Compound, System, Theory, Remark, Result
a (111) superlattice of perovskite BaTiO3 and CaTiO3, "2 and 2 cation planes in turn, stress-free, space group R3, pseudocubic axes a ≤ b ≤ c, single domain at 0 K and fixed strain", r2SCAN+rVV10 with PBEsol's Born charges and ε∞, "this method missed its lab check; the cell is polar, so this may be a frozen ferroelectric's response", lowest principal static dielectric constant 50.5; intermediate principal static relative permittivity 85.1; static relative permittivity ε_r (maximum principal value) 85.1
grain boundary diffusion of Ru along the Σ3(111)[1-10] symmetric tilt boundary of fcc Ir, -, DFT (r2SCAN), this method missed its lab check, Ru_Ir–V_Ir pair migration barrier along [1-10] 2.40 eV; Ru_Ir–V_Ir pair migration barrier along [11-2] 2.40 eV
"MgO:Be (rock salt, 8 Be_Mg in 16 f.u.)", "single-domain crystal at 0 K modeled by one zero-stress SQS, strain held fixed, space group P1, pseudocubic lattice constants a ≤ b ≤ c", DFT (LDA), "the same calculation in r2SCAN+rVV10 missed its lab check; the rock-salt cell is probably only metastable; the rock-salt cell is far from its ideal form; r2SCAN+rVV10 misses the rise in permittivity seen in real (Be,Mg)O films", lowest principal static dielectric constant 8.02; intermediate principal static relative permittivity 9.04; static relative permittivity ε_r (maximum principal value) 10.2
H diffusion along the coincidence interface between Cu (111) and the O-terminated (0001) face of α-quartz SiO2, "lattices matched 4:1 by surface cells, in-plane rotation 0°, SiO2 lattice strained to fit by 2.8% and 2.8%", RPBE, the same calculation in r2SCAN missed its lab check; an idealized interface, "Q along [-101] (formation + migration) 1.24 eV; Q along [1-21] (formation + migration) 1.26 eV; activation energy difference relative to bulk diffusion, along the easiest direction 0.93 eV; E_a,gb(min) − E_a,bulk + ΔE_seg -0.12 eV"